DFT results

Y₃GaN₄ (#156) (at 16 GPa) was studied in PBE (remark: without LO-TO splitting), where its highest optical phonon frequency at Γ equals 748 cm-1. EuDy₂S₄ (#62) was studied in PBE+U, where its lattice parameter along the a axis equals 11.99 Å, its length of lattice vector b equals 3.990 Å and its length of lattice vector c equals 14.34 Å. ScGa4Al3N8 (Pm) was studied in PET-OMat-S (machine-learned potential), where its min. optical phonon freq. at Γ (imag. as negative) equals 109.7 cm-1. Within RPBE, HfNiGe₂ (#26) (+1.5% biaxial strain in the (001) plane, other dimensions held) is found to have a calculated Eg of 0.00 eV. Within AM05, Sn2Sb2Se5 (Cm) is found to have an E_f of -0.31 eV/atom. When Sn2Sb2Se5 (phase not stated) is measured, the formation enthalpy is -338.6 kJ/mol, or -0.3899 eV/atom (298 K, EMF). Within PBE, a sheet of PtS2 is found to have a CBM depth below vacuum of 4.56 eV. Within PET-OMat-S (machine-learned potential), Ba2LaIrO6 (R-3) (-2.4% biaxial strain in the (0001) plane) is found to have a cell volume per atom of 16.0 Å³ per atom. Within GW (G0W0@LDA), zinc-blende gallium nitride is found to have a calculated smallest valence-to-conduction band gap at the same k-point of 3.049 eV. As measured, it has a band gap of 3.3 eV (zincblende, 0 K). A sheet of Sb2Se3 was studied in PET-OMat-S (machine-learned potential), where its average in-plane Young's modulus of the sheet equals 50.51 N/m. Mo₃ReS₈ (#187) (+3% biaxial strain in the (0001) plane) was studied in r²SCAN (remark: doubtful), where its mean density of states in a window of roughly ±0.4 eV centred on EF equals 0.207 states/eV per atom and its spin polarization near the Fermi level equals 37.14 %. cobalt chromate (#63) (+2.4% biaxial strain in the (010) plane, other dimensions held) was studied in MACE-MPA-0 (machine-learned potential), where its strain energy equals 6.829 meV/atom and its mean in-plane normal stress in the tension-positive convention equals 3.243 GPa. Within r²SCAN, L10 TiGa (+2.4% biaxial strain in the (001) plane, other dimensions held) is found to have a mean density of states in a window of roughly ±0.2 eV centred on EF of 0.672 states/eV per atom, a ⟨vF⟩ of 4.520 10⁵ m/s, a strain energy of 13.52 meV/atom and a mean in-plane normal stress in the tension-positive convention of 6.069 GPa. Within PET-OMat-S (machine-learned potential), ZnMnO₃ (#148) is found to have a cell volume per atom of 10.3 Å³ per atom. Within MACE-MPA-0 (machine-learned potential), MgAu₄Sn (#216) is found to have a compression modulus of 84 GPa. HfSi₅N₈ (#6) was studied in PBEsol, where its lattice parameter along the a axis equals 7.772 Å, its length of lattice vector b equals 2.986 Å, its length of lattice vector c equals 7.806 Å, its mass density equals 4.475 g/cm^3, its average distance from each atom to its closest neighbor equals 1.752 Å and its conventional unit-cell parameter β equals 118.0 degrees. Within PBEsol, gold(III) oxide (#43) (at 4 GPa) is found to have a longest O bond length in the first coordination shell of 2.048 Å and a volumetric change of -3.943 %.